Calculated properties

| Formula | Symmetry | Functional | Result |
|---|---|---|---|
| orthorhombic LaTe3Y | Cmcm | r²SCAN+rVV10 | electrons per atom (filled shells, Te 5p) 4.6; band centre from the valence band top (filled shells, Te 5p) -2.37 eV |
| orthorhombic SiTi | Cmcm | r²SCAN | electrons per atom (filled shells, Ti 3d) 3.1; band centre from the Fermi level (filled shells, Ti 3d) -2.06 eV; electrons per atom (filled shells, Si 3p) 3.0; band centre from the Fermi level (filled shells, Si 3p) -4.08 eV |
| CCl4-III | - | r²SCAN+rVV10 | electrons per atom (filled shells, C 2p) 2.8; electrons per atom (filled shells, Cl 3p) 5.0; band centre from the valence band top (filled shells, Cl 3p) -1.88 eV |
| cubic Dy3Ge13Rh4 | Pm-3n | r²SCAN | electrons per atom (filled shells, Dy 5d) 2.2; band centre from the Fermi level (filled shells, Dy 5d) -3.59 eV; electrons per atom (filled shells, Rh 4d) 8.3; band centre from the Fermi level (filled shells, Rh 4d) -3.52 eV; electrons per atom (filled shells, Ge 4s) 1.5; band centre from the Fermi level (filled shells, Ge 4s) -8.55 eV |
| trigonal Mn2RhTe6 | P-31m | r²SCAN+rVV10 | electrons per atom (filled shells, Te 5p) 4.3; band centre from the Fermi level (filled shells, Te 5p) -3.12 eV |
| TlAgGa2Cl8 | R-3 | r²SCAN+rVV10 | electrons per atom (filled shells, Tl 6s) 2.0; band centre from the valence band top (filled shells, Tl 6s) -3.39 eV; electrons per atom (filled shells, Tl 6p) 0.6; electrons per atom (filled shells, Ag 4d) 9.9; band centre from the valence band top (filled shells, Ag 4d) -1.33 eV; electrons per atom (filled shells, Ga 4s) 0.9 |
| Ta5GaP2 | I4/mcm | r²SCAN | electrons per atom (filled shells, P 3p) 3.5; band centre from the Fermi level (filled shells, P 3p) -5.82 eV |
| monoclinic Au2Br11Cs3 | P2_1/c | r²SCAN+rVV10 | electrons per atom (filled shells, Cs 5p) 6.0; band centre from the valence band top (filled shells, Cs 5p) -6.52 eV; electrons per atom (filled shells, Au 5d) 9.2; band centre from the valence band top (filled shells, Au 5d) -3.71 eV; electrons per atom (filled shells, Br 4p) 5.4; band centre from the valence band top (filled shells, Br 4p) -1.44 eV |